Simulation summary

At the r²SCAN level, a Ga atom (bonded to 4 O; 3.49 Å from the defect) at an O vacancy (charge +2; the missing O was bonded to 2 In and 2 Zn; nearest metals In at 2.4 Å, Zn at 2.4 Å, In at 2.4 Å, Zn at 2.5 Å and Zn at 3.2 Å) in amorphous InGaZnO4 (cooled at 270 K/ps) (remark: not checked against measurements; a learned potential made the glass; without the cell's charged background, about 0.2 eV higher per unit of positive charge; with the core hole its sign may differ) shows an initial-state contribution to the Ga 1s binding energy shift from the average over Ga atoms in the defect-free film of -0.12 eV and an initial-state contribution to the Ga 1s binding energy shift, referenced to the same atom with no defect present of 0.15 eV.